| Crystal | Case | Method | Remark | Result |
|---|---|---|---|---|
| ZrO2 (Pca2₁) | +2% biaxially strained (111) film, homogeneous polarization reversal by polar/spacer layer interchange | r2SCAN+rVV10 | - | mean anion displacement relative to the cations 0.527 angstrom; path-averaged effective charge of an anion -1.96 e |
| Si0.5Ge0.5(100)-(2×1), with one F on each dimer atom | etch step (*Si)SiF3 + F(g) → *Si• + SiF4(g) (F• breaking the last Si-Si back bond; once the site has reacted with 2 F2), at a site where one Si atom starts bonded to F at 1.56, F at 1.59, F at 1.60, Si at 2.34 Å, 1.22 nm² cell | r2SCAN+rVV10 | not checked against measurements; its electronic state is in doubt; one random arrangement of the alloy | energy of reaction from the isolated reactants to the adsorbed products, without desorption -4.70 eV; product desorption energy 0.58 eV |